First-principles data

| compound | space group | system | method | remark | result |
|---|---|---|---|---|---|
| MoN2 (molybdenum nitride) | P-6m2 | (10-12) slab, N termination above MoN, from the bulk band edges | r²SCAN | - | E_vac − E_VBM 5.26 eV |
| ScCo6Ge6 (scandium cobalt germanide) | P-62m | (10-10) slab, 2 Ge termination above 2 Co and, on the other side, ScCo2Ge2 termination above 2 Ge | r²SCAN | - | γ_avg 1.63 J/m^2; half the trace of the mean surface stress tensor (tensile positive) 0.6 N/m |
| C10H12CuN4O4 | P21/c | (010) slab, H termination above C, H, C, H, C and N | r2SCAN+rVV10 | - | magnetization integrated within the sphere around each topmost Cu atom 0.65 μB |
| α-quartz SiO2 | - | Li-N pair (Li_i–N_O) | HSE | shallow levels aren't counted | highest stable charge state 1 e |
| Eu(BH4)2 | Pbcn | (001) surface, ending in H over H | r²SCAN | - | directionally averaged tensile surface stress 0.3 N/m |
| CuCaSrGeSi2 | Fmmm | (111) slab, GeSi termination above SrCa | r²SCAN | - | displacement of surface silicon atoms away from the middle of the slab -0.13 Å; displacement of surface germanium atoms away from the middle of the slab -0.16 Å |
| ZnRh2Se4 (zinc rhodium selenide) | Fd-3m | vacant Zn site (Va_Zn) | r2SCAN with HSE06 band edges | further charges may be stable | number of unpaired spins in charge state +1 1; number of unpaired spins in charge state 0 2; number of unpaired spins in charge state -1 1; number of unpaired spins in charge state -2 0.00 |
| BaCaC2O6 | P21/m | Li incorporated on the Ca sublattice (Li_Ca) | r2SCAN with HSE06 band edges | further charges may be stable | zero-phonon line for electron capture in charge state 0 5.10 eV; relaxation energy for electron capture in charge state 0 1.10 eV; mean phonon energy of the q → q − 1 electron-capture transition with q = 0 73 meV; classical electron capture barrier for charge state 0 3.63 eV; PL band maximum ħω_max for radiative capture of a CBM electron in charge state 0 4.00 eV; free-to-bound emission linewidth at room temperature (electron capture in charge state 0) 0.71 eV |